Simulation summary

HSE06+D3 gives MgCdSn2P4 [I-4] a calculated bandgap energy of 1.92 eV.